| Formula | Method | Result |
|---|---|---|
| S-doped Ir Σ11(113) GB (interstitial site 1) | PET-MAD (a learned potential) | E<sub>seg</sub> per defect -0.762 eV; interfacial energy of the grain boundary -0.537 J/m²; excess volume V<sub>ex</sub> 1.14 Å |
| O<sub>2</sub> on 1 ML Pt/Ag(111) at an oxygen coverage of 1/2 ML | PET-MAD (a learned potential) | barrier to O<sub>2</sub> dissociation 0.50 eV; dissociative ΔE<sub>ads</sub> of O<sub>2</sub> -0.91 eV |